First-principles data

Q: What does r2SCAN+DMFT at 600 K with a fixed double counting give for Cr8V (space group I4/mmm)?
A: The resistivity change with the assumed scattering rate scaled by 0.1 is 87 %.